DFT results

Crystal	Theory	Longitudinal sound speed cl [km/s]	vT [km/s]	θD [K]	expt.
zincblende InAs	AM05	4.02	2.22	239	longitudinal speed of sound = 4.28 km/s, transverse speed of sound = 2.35 km/s, Debye temperature = 249 K (sphalerite, 0 K)